Computed values

| formula | space group | case | experiment | method | remark | result |
|---|---|---|---|---|---|---|
| HfTiNi2Si2 | R3m | - | - | PBEsol | without LO-TO splitting | maximum zone-center phonon frequency (no LO-TO splitting) 357 cm⁻¹ |
| NbMoCo6 | Pmm2 | Fe substituting for Mo, 1 in 4 | - | PBEsol | - | substitution energy 0.9 eV |
| Ga8SeS7 | Cm | - | - | vdW-DF2 | doubtful: it includes the strain energy of another functional's geometry | ΔH_f -0.7 eV/atom |
| U2SbN2 | I4/mmm | (100) surface, 7.6 Å film | - | PBEsol+SOC | doubtful | workfunction 3.6 eV |
| TlAgMnSnBr6 | R3 | - | - | PET-OMat-S (machine-learned potential) | - | ΔH_f -0.8 eV/atom |
| Na2TcI6 | R-3 | I-site Br, sublattice concentration 1/24 | - | r2SCAN+rVV10 | - | DOS near E_F (about ±0.4 eV) 0.825 states/eV per atom |
| MgPt8 | I4/mmm | - | - | LDA | - | DOS near E_F (about ±0.4 eV) 1.034 states/eV per atom |
| Hf3Ti4N7 | I4mm | N-site C (site 1 of 7), dopant: C, 7.14% | - | rev-vdW-DF2 | - | DOS near E_F (about ±0.4 eV) 0.381 states/eV per atom |
| AgAuAl2O4 | P-6m2 | (11-20) surface, 5.8 Å film | - | mBEEF | doubtful: it includes the strain energy of another functional's geometry | surface formation energy 1.1 J/m2 |
| Ca2MnBr6 | - | Br-site Se (next to 2 Ca and 1 Mn) in a sheet, sublattice concentration 1/18 | - | LDA | - | EA 6.1 eV |
| ZrTi7O4 | P3m1 | - | - | PBEsol | - | DOS near E_F (about ±0.4 eV) 0.451 states/eV per atom; ΔH_mix relative to Ti2O (P-3m1) and Zr2O (P-3m1) 30.08 meV per atom |
| Hf3Pd4Si4 | Immm | - | - | HSE12s | - | DOS near E_F (about ±0.4 eV) 0.243 states/eV per atom |
| HfTa | Pm-3m | - | - | HISS | - | DOS near E_F (about ±0.4 eV) 1.417 states/eV per atom; ΔH_mix from the Im-3m end members Ta and Hf 180.7 meV per atom |
| RbGdTe4 | P4/nbm | (100) surface, 6.8 Å film | - | r2SCAN | - | total magnetic moment per atom 1.2 μB/atom |
| D022 Pd3In | - | Pd-site Cu (site 1 of 2), sublattice concentration 1/24 | - | PBEsol | - | substitution energy 0.1 eV |
| YCuO3 | Pnma | - | - | PBEsol | - | ΔH_f -2.1 eV/atom |
| Zr2GaC | R-3m | - | - | PBEsol | - | volume per atom 16 Å³/atom |
| Au5Cu2 | C2/c | (110) surface, 8.9 Å thick layer | - | EAM (force field) | - | surface formation energy 1.5 J/m2 |
| Cs3YF6 | P-1 | - | - | vdW-DF-C09 | - | calculated largest energy gap near the Fermi level 6.068 eV; calculated energy of the lowest unoccupied state relative to the highest occupied state 6.068 eV |
| trirutile MgBi2O6 | - | (001) surface, 4.9 Å thick layer | - | PBEsol | - | ionization potential 6.6 eV |
| Au5InGe | P4/mmm | - | - | SG4 | - | DOS near E_F (about ±0.4 eV) 0.323 states/eV per atom |
| YbH2O2Cl | P21/m | (010) surface, 7.0 Å film | - | PBEsol | - | surface formation energy 0.5 J/m2 |
| CaMg5La2 | C2/m | neutral La vacancy, 32-atom simulation cell | - | r2SCAN | - | DOS near E_F (about ±0.4 eV) 0.789 states/eV per atom |
| Sr5Nb3VO15 | P3m1 | - | - | HSE06 | - | calculated bandgap energy 4.2 eV |
| SrAuSbTe3 | P21/m | - | - | PBEsol | - | ΔH_f -0.6 eV/atom |
| Ca2ZnNAs | P21/m | (100) surface, 12.7 Å thick layer | - | r2SCAN | - | EA 1.6 eV |
| Sn2Si4C3Ge3 | P1 | neutral C vacancy (next to 3 Si), 24-atom simulation cell, with respect to the elemental phases | - | r2SCAN | - | ΔE_f -1.0 eV |
| LuNi | Pnma | (010) surface, 8.0 Å thick layer | - | r2SCAN+rVV10 | - | surface formation energy 1.8 J/m2 |
| Zr2AgS4 | I41/amd | - | - | r2SCAN | - | cell length a 7.569 Å; c-axis lattice parameter 10.76 Å |
| CrOF3 (chromium oxide trifluoride) | P41 | - | a = 5.174, c = 8.921 Å | r2SCAN | - | cell length a 5.153 Å; c-axis lattice parameter 8.867 Å |
| Ca2Zn3 | Immm | - | - | r2SCAN | - | ΔH_f -0.3 eV/atom |
| Rh3Pt | P4/mmm | (110) surface, 5.7 Å film | - | TASK | doubtful | DOS near E_F (about ±0.2 eV) 1.376 states/eV per atom |